First-principles data

Crystal & Space group & Theory & Bulk modulus K [GPa] \\
\hline
BAlIn2N3P & Amm2 & PBEsol & 146 \\
Sr4NiPtZn2N2 & I4/mmm & HSE06 & 60 \\
As2 Ga1 In3 N2 & P3m1, no. 156 & PBEsol & 84 \\
Cd1 Hg4 S8 Zn3 & R3m, no. 160 & PBEsol & 65 \\
CdAlSbTe & R3m & r2SCAN & 48 \\
B2 Ba1 Pt3 & P6/mmm, no. 191 & PBEsol & 190 \\
Rh2AlSi2 & P-3m1 & HSE06 & 186 \\
ordered Hg0.5Zn0.5S & I-42d, no. 122 & PET-OMAD-S (machine-learned potential) & 67 \\
BaAgIBr2 & C2/m & PET-OMat-S (machine-learned potential) & 20 \\
CuAu3Sn4Sb4 & P-43m & HSE06 & 72 \\
B2 Co2 Ta1 & I4/mmm, no. 139 & SevenNet-l3i5 (machine-learned potential) & 295 \\
Ga1 Lu2 & I4/mmm, no. 139 & PBEsol & 66 \\
ZrNbSe4 & P2/m & r2SCAN+rVV10 & 39 \\
Al5 N1 P4 & R3m, no. 160 & PET-OMAD-S+D3(BJ) (machine-learned potential) & 98 \\
Co1 Cu1 Sn8 & C222, no. 21 & PBEsol & 66 \\
Zr2NbTaN4 & Pmm2 & PET-OMat-S (machine-learned potential) & 269 \\